PtRe/amorphous HfSiO$_4$ gate stack
functional: r2SCAN meta-GGA
remark: a learned potential made the glass; this method failed a lab check: effective work function on HfO₂
Φ$_m$,eff: 4.88 eV

CaCd on amorphous ZrO2
functional: r2SCAN meta-GGA
remark: a learned potential made the glass; this method failed a lab check: effective work function on HfO₂
Φ$_m$,eff: 3.55 eV

AuTa/amorphous SiO$_2$ gate stack
functional: r2SCAN meta-GGA
remark: a learned potential made the glass
Φ$_m$,eff: 4.31 eV
Φ$_m$ of the separated electrode: 4.42 eV
unrelaxed W$_{sep}$: 0.355 J m⁻²

Sr$_3$Ta/amorphous SiO$_2$ gate stack
functional: r2SCAN meta-GGA
remark: a learned potential made the glass
Φ$_m$,eff: 2.72 eV
Φ$_m$ of the separated electrode: 2.51 eV

Al$_3$Ir/amorphous SiO$_2$ gate stack
functional: r2SCAN meta-GGA
remark: a learned potential made the glass
Φ$_m$,eff: 3.89 eV
Φ$_m$ of the separated electrode: 4.11 eV
unrelaxed W$_{sep}$: 0.915 J m⁻²

Ru$_3$Cu/amorphous Al$_2$O$_3$ gate stack
functional: r2SCAN meta-GGA
remark: a learned potential made the glass; this method failed a lab check: effective work function on HfO₂
Φ$_m$,eff: 4.43 eV

Sc$_3$W/amorphous SiO$_2$ gate stack
functional: r2SCAN meta-GGA
remark: a learned potential made the glass
Φ$_m$,eff: 3.27 eV
Φ$_m$ of the separated electrode: 3.00 eV
unrelaxed W$_{sep}$: 3.89 J m⁻²

AgV/amorphous ZrO$_2$ gate stack
functional: r2SCAN meta-GGA
remark: a learned potential made the glass; this method failed a lab check: effective work function on HfO₂
Φ$_m$,eff: 3.94 eV

Sr$_3$Au/amorphous ZrO$_2$ gate stack
functional: r2SCAN meta-GGA
remark: a learned potential made the glass; this method failed a lab check: effective work function on HfO₂
Φ$_m$,eff: 3.49 eV

VSi/amorphous Al$_2$O$_3$ gate stack
functional: r2SCAN meta-GGA
remark: a learned potential made the glass; this method failed a lab check: effective work function on HfO₂
Φ$_m$,eff: 4.23 eV

Sr$_3$Ni/amorphous SiO$_2$ gate stack
functional: r2SCAN meta-GGA
remark: a learned potential made the glass
Φ$_m$,eff: 2.85 eV
Φ$_m$ of the separated electrode: 2.50 eV

ReTi/amorphous ZrO$_2$ gate stack
functional: r2SCAN meta-GGA
remark: a learned potential made the glass; this method failed a lab check: effective work function on HfO₂
Φ$_m$,eff: 3.84 eV

TcTi/amorphous ZrO$_2$ gate stack
functional: r2SCAN meta-GGA
remark: a learned potential made the glass; this method failed a lab check: effective work function on HfO₂
Φ$_m$,eff: 3.96 eV

ReSi3 on amorphous HfO2
functional: r2SCAN meta-GGA
remark: a learned potential made the glass; this method failed a lab check: effective work function on HfO₂
Φ$_m$,eff: 3.75 eV

Al$_3$Ga/amorphous Al$_2$O$_3$ gate stack
functional: r2SCAN meta-GGA
remark: a learned potential made the glass; this method failed a lab check: effective work function on HfO₂
Φ$_m$,eff: 3.77 eV

Ti$_3$Tc/amorphous HfSiO$_4$ gate stack
functional: r2SCAN meta-GGA
remark: a learned potential made the glass; this method failed a lab check: effective work function on HfO₂
Φ$_m$,eff: 3.99 eV

Co$_3$Ta/amorphous HfO$_2$ gate stack
functional: r2SCAN meta-GGA
remark: a learned potential made the glass; this method failed a lab check: effective work function on HfO₂
Φ$_m$,eff: 4.03 eV

Y$_3$Au/amorphous HfO$_2$ gate stack
functional: r2SCAN meta-GGA
remark: a learned potential made the glass; this method failed a lab check: effective work function on HfO₂
Φ$_m$,eff: 3.23 eV

Zr$_3$Mn/amorphous HfO$_2$ gate stack
functional: r2SCAN meta-GGA
remark: a learned potential made the glass; this method failed a lab check: effective work function on HfO₂
Φ$_m$,eff: 3.58 eV

Tc3Co on amorphous SiO2
functional: r2SCAN meta-GGA
remark: a learned potential made the glass
Φ$_m$,eff: 4.32 eV
Φ$_m$ of the separated electrode: 4.31 eV
unrelaxed W$_{sep}$: 1.33 J m⁻²

NiOs/amorphous Al$_2$O$_3$ gate stack
functional: r2SCAN meta-GGA
remark: a learned potential made the glass; this method failed a lab check: effective work function on HfO₂
Φ$_m$,eff: 4.50 eV

Ag$_3$Al/amorphous HfSiO$_4$ gate stack
functional: r2SCAN meta-GGA
remark: a learned potential made the glass; this method failed a lab check: effective work function on HfO₂
Φ$_m$,eff: 4.13 eV

Fe3Ti on amorphous ZrO2
functional: r2SCAN meta-GGA
remark: a learned potential made the glass; this method failed a lab check: effective work function on HfO₂
Φ$_m$,eff: 3.99 eV

Sn/amorphous HfO$_2$ gate stack
functional: r2SCAN meta-GGA
remark: a learned potential made the glass; this method failed a lab check: effective work function on HfO₂
Φ$_m$,eff: 4.20 eV

Zr on amorphous SiO2
functional: r2SCAN meta-GGA
remark: a learned potential made the glass
Φ$_m$,eff: 3.69 eV
Φ$_m$ of the separated electrode: 3.43 eV
unrelaxed W$_{sep}$: 2.97 J m⁻²

TaTi/amorphous Al$_2$O$_3$ gate stack
functional: r2SCAN meta-GGA
remark: a learned potential made the glass; this method failed a lab check: effective work function on HfO₂
Φ$_m$,eff: 3.74 eV

AlTa on amorphous ZrO2
functional: r2SCAN meta-GGA
remark: a learned potential made the glass; this method failed a lab check: effective work function on HfO₂
Φ$_m$,eff: 3.68 eV

Al$_3$Ta/amorphous ZrO$_2$ gate stack
functional: r2SCAN meta-GGA
remark: a learned potential made the glass; this method failed a lab check: effective work function on HfO₂
Φ$_m$,eff: 3.65 eV

In$_3$Ni/amorphous Al$_2$O$_3$ gate stack
functional: r2SCAN meta-GGA
remark: a learned potential made the glass; this method failed a lab check: effective work function on HfO₂
Φ$_m$,eff: 4.03 eV

GaNi/amorphous ZrO$_2$ gate stack
functional: r2SCAN meta-GGA
remark: a learned potential made the glass; this method failed a lab check: effective work function on HfO₂
Φ$_m$,eff: 4.06 eV

CrPt on amorphous ZrO2
functional: r2SCAN meta-GGA
remark: a learned potential made the glass; this method failed a lab check: effective work function on HfO₂
Φ$_m$,eff: 4.41 eV

In$_3$Ga/amorphous ZrO$_2$ gate stack
functional: r2SCAN meta-GGA
remark: a learned potential made the glass; this method failed a lab check: effective work function on HfO₂
Φ$_m$,eff: 4.05 eV